Calculated properties

Ga2SiN3 in C2/m / r²SCAN / density: 4.96 g/cm³ / energy above competing phases: 129 meV/atom / cohesive energy: 4.85 eV/atom
Mn3CaGe in P4/nmm / r²SCAN / density: 4.86 g/cm³ / energy above competing phases: 57 meV/atom / cohesive energy: 3.44 eV/atom / states at Fermi level: 0.33 per eV per atom
Al2MgSbAsSe4 in R-3m / vdW-DF3-opt2 / density: 4.33 g/cm³ / energy above competing phases: 38 meV/atom
Sb2SiSe7 in P21 / r2SCAN+rVV10 / density: 4.69 g/cm³ / energy above competing phases: 23 meV/atom / cohesive energy: 3.21 eV/atom
IrMnLa2N4 in P4/mmm / r²SCAN / density: 8.66 g/cm³ / energy above competing phases: 79 meV/atom / cohesive energy: 5.61 eV/atom / states at Fermi level: 0.41 per eV per atom
InSiPS2 in P2 / r2SCAN+rVV10 / density: 3.35 g/cm³ / energy above competing phases: 23 meV/atom / cohesive energy: 4.00 eV/atom
Li2Sc4HfV2N8 in Pc / r²SCAN / density: 5.54 g/cm³ / energy above competing phases: 106 meV/atom / cohesive energy: 5.97 eV/atom / states at Fermi level: 0.15 per eV per atom
BeAl2Sn2N4 in Pmn21 / r2SCAN+rVV10 / density: 5.07 g/cm³ / energy above competing phases: 56 meV/atom / cohesive energy: 5.10 eV/atom / states at Fermi level: 0.05 per eV per atom